Simulation summary

Task: estimate the DFT-PBEsol result for ordered Zr₀.₁₂₅Ti₀.₈₇₅Si (Amm2, no. 38) ((100)-plane biaxial strain: -0.8%).
Answer: unit-cell parameter a 3.664 Å, length of lattice vector b 14.83 Å, lattice parameter c 8.601 Å, calculated density 4.625 g/cm3, average nearest-neighbor distance 2.592 Å and minimum first-shell distance around Si 2.535 Å

Q: What does PET-OMAD-S+D3(BJ) (machine-learned potential) give for Zr₃N₂O₃ (Cmc2₁, no. 36) ((001)-plane biaxial strain: -1.5%)?
A: The E(ε) − E(0) is 7.408 meV atom⁻¹ and the mean biaxial stress (tension positive) is -5.684 GPa.

Q: What does DFT-PBE give for ordered In₀.₈Al₀.₂P (R3m, no. 160)?
A: The unit-cell parameter a is 4.145 Å, the lattice parameter c is 50.82 Å, the calculated density is 4.223 g/cm3, the average nearest-neighbor distance is 2.512 Å, the minimum first-shell distance around In is 2.555 Å and the longest In bond length in the first coordination shell is 2.590 Å.

Q: What does GLLB-SC give for a 2D slab of ordered In₀.₅Ga₀.₅Se (uniaxial ε = +2% along the shortest lattice translation)?
A: The calculated direct band gap is 2.707 eV.